First-principles data

Zr4NbN5 [I4/mmm], neutral N vacancy, N-rich by r2SCAN → energy of formation 1.79 eV
double perovskite NbLa2LiO6, neutral O vacancy (VO), O-rich chemical potentials by HSE06 → energy of formation 6.30 eV
Ni2Ca2O5 [Pbam], neutral O vacancy (VO), O-rich chemical potentials by r2SCAN → energy of formation 0.92 eV
ZnLiN [F-43m], neutral N vacancy (VN), N-rich chemical potentials by r2SCAN → energy of formation 2.45 eV
TaCu3Te4 [P-43m], neutral Cu vacancy (VCu), Cu-rich chemical potentials by r2SCAN → energy of formation 0.95 eV
normal spinel SnMg2O4 [Fd-3m], neutral O vacancy (VO), O-rich chemical potentials by r2SCAN → energy of formation 3.98 eV
BiAc3S3 [R3c], neutral S vacancy (VS), S-rich chemical potentials by r2SCAN+rVV10 → energy of formation 4.77 eV
VAl2O4 [Pmma], neutral vanadium vacancy (Vac_V), V-rich chemical potentials by r2SCAN+U → energy of formation 0.91 eV
Al8C3N4 [R-3m], neutral N vacancy (VN), N-rich chemical potentials by r2SCAN → energy of formation 4.40 eV
Al18AsN17 [I-42d], neutral N vacancy (VN), N-rich chemical potentials by r2SCAN → energy of formation 5.11 eV
Ca2Ba3As2Te2 [R-3m], neutral Te vacancy (VTe), Te-rich chemical potentials by r2SCAN+rVV10 → energy of formation 4.39 eV
TiZr30CrO15N33 [P1], neutral N vacancy (VN), N-rich chemical potentials by r2SCAN → energy of formation 0.36 eV